| formula | system | functional | remark | IE from the bulk valence band edge (two-face mean) [eV] |
|---|---|---|---|---|
| free-standing (100) slab of monoclinic (P21/c) ZrO2 with 6 cation layers | after adsorption of 1 HF per 28 Å² on each of the two surfaces | one-shot HSE06 on r²SCAN+rVV10 orbitals and geometries | this method missed its lab check; sensitive to the arrangement of H; the k-mesh can miss a band edge | 8.96 |